Simulation summary

a single Ru adatom on Cu(100) with Ta in a quarter of its top layer; r²SCAN+rVV10 (remark: not checked against measurements; the adatom is metastable, as it's lower once it enters or rearranges the surface; it may sink or react before it hops; the adatom is partly embedded, or the surface buckles under it; the added element's arrangement is assumed); minimum activation energy for surface diffusion by hopping: 0.692 eV; exchange diffusion barrier with a surface atom: 0.521 eV
single Ru adatom on a pseudomorphic Pt monolayer on Ru(0001); RPBE (remark: not checked against measurements; the added element's arrangement is assumed); minimum activation energy for surface diffusion by hopping: 0.134 eV
molybdenum adatom on tungsten (110); DFT (PBEsol) (remark: the same calculation in r2SCAN+rVV10 missed its lab check on barriers); minimum activation energy for surface diffusion by hopping: 0.813 eV
oxygen adatom on iridium (111); DFT (PBEsol) (remark: the same calculation in r2SCAN+rVV10 missed its lab check on barriers); minimum activation energy for surface diffusion by hopping: 0.541 eV